Calculated properties

Within r2SCAN, Ca<sub>3</sub>Li<sub>4</sub>Si<sub>2</sub>N<sub>6</sub> [C2/m] (300 K) is found to have a median mean free path (MFP) of heat-conducting phonons of 13 nm, a median phonon group velocity (heat-carrying modes) of 3.8 km/s and a median lifetime of heat-carrying phonons of 3.0 ps.
ordered CdTe<sub>0.2</sub>S<sub>0.8</sub> [I-4m2] (300 K) was studied in r2SCAN+rVV10, where its median mean free path (MFP) of heat-conducting phonons equals 30 nm, its median phonon group velocity (heat-carrying modes) equals 1.5 km/s and its median lifetime of heat-carrying phonons equals 19 ps.
Within r2SCAN, hexagonal La<sub>2</sub>O<sub>2</sub>S [P-3m1] (600 K) is found to have a median mean free path (MFP) of heat-conducting phonons of 33 nm, a median phonon group velocity (heat-carrying modes) of 2.8 km/s and a median lifetime of heat-carrying phonons of 11 ps.
Within r2SCAN+U, VO<sub>2</sub> [I4/m] (300 K) is found to have a median mean free path (MFP) of heat-conducting phonons of 72 nm, a median phonon group velocity (heat-carrying modes) of 4.2 km/s and a median lifetime of heat-carrying phonons of 13 ps.
Within r2SCAN, LiMoRuGa [F-43m] (at 600 K) is found to have a median mean free path (MFP) of heat-conducting phonons of 26 nm, a median phonon group velocity (heat-carrying modes) of 2.9 km/s and a median lifetime of heat-carrying phonons of 7.9 ps.
Within r2SCAN+rVV10, Ga2SbP [P-4m2] (at 600 K) is found to have a median mean free path (MFP) of heat-conducting phonons of 110 nm, a median phonon group velocity (heat-carrying modes) of 2.5 km/s and a median lifetime of heat-carrying phonons of 42 ps.
VNb<sub>2</sub>Ba<sub>3</sub>O<sub>9</sub> [P-3m1] (300 K) was studied in r2SCAN+U, where its median mean free path (MFP) of heat-conducting phonons equals 62 nm, its median phonon group velocity (heat-carrying modes) equals 3.1 km/s and its median lifetime of heat-carrying phonons equals 19 ps.
A-type Pr<sub>2</sub>O<sub>3</sub> (300 K) was studied in r2SCAN, where its median mean free path (MFP) of heat-conducting phonons equals 15 nm, its median phonon group velocity (heat-carrying modes) equals 3.1 km/s and its median lifetime of heat-carrying phonons equals 5.1 ps.
Ta5Ge3 [I4/mcm] (at 600 K) was studied in r2SCAN, where its median mean free path (MFP) of heat-conducting phonons equals 17 nm, its median phonon group velocity (heat-carrying modes) equals 2.6 km/s and its median lifetime of heat-carrying phonons equals 7.0 ps.
Within r2SCAN+rVV10, Ca<sub>2</sub>Ba<sub>2</sub>P<sub>2</sub>O [I4/mmm] (300 K) is found to have a median mean free path (MFP) of heat-conducting phonons of 60 nm, a median phonon group velocity (heat-carrying modes) of 2.6 km/s and a median lifetime of heat-carrying phonons of 22 ps.
Within r2SCAN+rVV10, Ba3LaBiS6 [R-3c] (at 600 K) is found to have a median mean free path (MFP) of heat-conducting phonons of 10 nm, a median phonon group velocity (heat-carrying modes) of 2.1 km/s and a median lifetime of heat-carrying phonons of 4.5 ps.
Within r2SCAN, CaB2S4 [Cccm] (at 600 K) is found to have a median mean free path (MFP) of heat-conducting phonons of 8.2 nm, a median phonon group velocity (heat-carrying modes) of 3.5 km/s and a median lifetime of heat-carrying phonons of 2.2 ps.
EuCl<sub>3</sub> [P2<sub>1</sub>/m] (300 K) was studied in r2SCAN+rVV10, where its median mean free path (MFP) of heat-conducting phonons equals 14 nm, its median phonon group velocity (heat-carrying modes) equals 2.0 km/s and its median lifetime of heat-carrying phonons equals 6.4 ps.
Within r2SCAN, K2Zn3(SeO3)4 [C2/c] (at 300 K) is found to have a median mean free path (MFP) of heat-conducting phonons of 8.2 nm, a median phonon group velocity (heat-carrying modes) of 1.7 km/s and a median lifetime of heat-carrying phonons of 4.1 ps.
WFe<sub>2</sub>Ba<sub>3</sub>O<sub>9</sub> [P-3m1] (300 K) was studied in r2SCAN+U, where its median mean free path (MFP) of heat-conducting phonons equals 21 nm, its median phonon group velocity (heat-carrying modes) equals 2.8 km/s and its median lifetime of heat-carrying phonons equals 7.1 ps.
Within r2SCAN+U, TiCsF<sub>4</sub> [P4/nmm] (300 K) is found to have a median mean free path (MFP) of heat-conducting phonons of 1.6 nm, a median phonon group velocity (heat-carrying modes) of 2.3 km/s and a median lifetime of heat-carrying phonons of 0.48 ps.